Task: estimate the DFT (r2SCAN) result for F at a vacancy trap site in cubic gold (Au) [#225] (F adjacent to 12 Au) (remark: not checked against measurements; it has a very soft mode at the vacancy, so its vibrations are rough).
Answer: E_bind(F_i–vacancy) incl. ZPE (attraction positive) 1.38 eV

Q: What does RPBE on rescaled r2SCAN geometries give for F bound to the W vacancy in tetragonal tungsten disilicide (WSi2) [#139] (F adjacent to 1 Si) (remark: not checked against measurements)?
A: The Eb of interstitial F to the vacancy (no ZPE, Eb > 0 for attraction) is 4.34 eV and the F–vacancy binding energy (relative to interstitial F, positive for attraction, with r2SCAN ZPE correction) is 4.36 eV.